{"compound": "3C-SiC", "system": "B replacing Si (B_Si), defects of charge -1 at 1 × 10²⁰ cm⁻³, no scattering by free electrons or holes", "method": "r²SCAN + T-matrix and Boltzmann transport", "remark": "this method missed its lab check on dopants that give free carriers", "LTC at room temperature with the defect modelled solely by its mass difference ΔM [W/m-K]": 426}
{"compound": "beta-Ga2O3", "space_group": "C2/m", "system": "Si replacing Ga (Si_Ga), defect of charge +1 on a tetrahedral Ga site, directional average, phonon scattering by free carriers not included", "method": "r²SCAN + T-matrix and Boltzmann transport", "remark": "this method missed its lab check on dopants that give free carriers; the defect's scattering is probably a little low", "lattice thermal conductivity (LTC) with 1 × 10^17 defects/cm^3 at room temperature [W/m-K]": 18.7, "lattice thermal conductivity at room temperature for a defect concentration of 1 × 10¹⁸ cm⁻³ [W/m-K]": 18.7, "lattice thermal conductivity at room temperature for a defect concentration of 1 × 10¹⁹ cm⁻³ [W/m-K]": 18.5, "lattice thermal conductivity at room temperature for a defect concentration of 1 × 10²⁰ cm⁻³ [W/m-K]": 16.5, "phonon thermal conductivity at room temperature and a defect density of 1 × 10²¹ cm⁻³ [W/m-K]": 10.6}